{"formula": "cubic Ru (ruthenium)", "sg": "Fm-3m", "case": "(001)-oriented surface, film thickness 9.4 Å", "xc": "LDA", "mean distance to the nearest neighbour [Å]": 2.585, "distance between the film's outermost nuclei [Å]": 7.314, "shortest distance between two atoms [Å]": 2.570}
{"formula": "orthorhombic PbSnNF", "sg": "Pmm2", "case": "two-dimensional crystal, 2-layer slab", "xc": "rev-vdW-DF2", "mean distance to the nearest neighbour [Å]": 2.273, "height between the outermost atoms [Å]": 7.713, "mean spacing of the layers [Å]": 5.145}